## m-HfO2, Ta_{i}
G₀W₀@r2SCAN + r2SCAN relaxation energies results
remark: a lower state may be missing; spin-orbit coupling matters here, and is left out; less sure for a partly filled d or f shell; an unsure finite-size correction; the host's gap may be too narrow; not converged with the cell's size; not checked against measurements
charge-state transition level (5+/4+) referenced to the VBM: 2.33 eV